Computed values

Within LDA on r2SCAN+rVV10 geometries, a suspended 6-cation-layer-thick TiO₂ membrane cut parallel to the (101) plane of anatase (I41/amd) (2×1 surface cell, unpassivated surfaces, 1 Ba_Ti and 1 V_O per 39 Å² supercell, dopants in the first (outermost) cation layer) (remark: the same calculation in r2SCAN+rVV10 missed its lab check) is found to have a Ba segregation energy, middle-of-film reference, negative if energetically favored of -1.517 eV per Ba.